Calculated properties

[LDA] 1T-HfSe2 (P-3m1), sheet, 3 layers: cleavage energy = 0.25 J/m2
[GGA-PBEsol] rock-salt magnesium sulfide (#225), (0 0 1) face, film thickness 7.8 Å: E_vac − E_VBM = 5.62 eV